Simulation summary

Hg3ZnS3Te in R3m | PET-OMAD-S (machine-learned potential) | volume 25.7 Å³/atom
orthorhombic K$_{5}$ClI$_{4}$ in Immm | MACE-MPA-0 (machine-learned potential) | energy of formation -1.70 eV/atom
tetragonal V$_{2}$In in I4/mmm | DFT (r2SCAN) | bulk modulus 145 GPa
MgHg2WN4 in I-42m | DFT (PBEsol) | volume 14.8 Å³/atom
hexagonal NbCuB in P-62m | MACE-MPA-0 (machine-learned potential) | energy of formation -0.23 eV/atom
tetragonal TaNbWMo in P4mm | SCAN+rVV10 | calculated band gap 0.00 eV
tetragonal Ta$_{2}$NbC$_{2}$Si in I4mm | rev-vdW-DF2 (remark: doubtful: it includes the strain energy of another functional's geometry) | energy of formation -0.36 eV/atom
cubic Nb$_{2}$MoPt in Fm-3m | DFT (PBEsol) | density of states within about 0.2 eV of the Fermi level 1.239 states/eV per atom | mean Fermi velocity 3.223 10⁵ m/s | shear modulus (Hill average) 52.14 GPa | Young's modulus (Hill average) 145.9 GPa | elastic constant C11 268.1 GPa | elastic constant C12 226.6 GPa
Al3Se2S2 in C2/m | r²SCAN+D3(BJ) | density of states within about 0.4 eV of the Fermi level 0.186 states/eV per atom
trigonal Ta$_{4}$W$_{2}$Ti$_{3}$ in P-3m1 | WC | density of states within about 0.2 eV of the Fermi level 1.464 states/eV per atom
rhombohedral Sc$_{2}$SnP in R-3m | DFT (r2SCAN) | volume 21.7 Å³/atom
rhombohedral Ta$_{2}$W$_{3}$Nb$_{2}$ in R-3m | BEEF-vdW | volume 17.2 Å³/atom
tetragonal CsMg$_{2}$GaSe$_{4}$ in I-42m | DFT (LDA) | volume 27.4 Å³/atom
monoclinic fergusonite lutetium niobate | PET-MAD-S 1.6 (machine-learned potential) | volume 11.8 Å³/atom
LiAlSe2 in I-42d, No. 122 | r²SCAN+D4 | volume 22.9 Å³/atom
ZrIrCoAl in F-43m | DFT (PBEsol) | volume 14.7 Å³/atom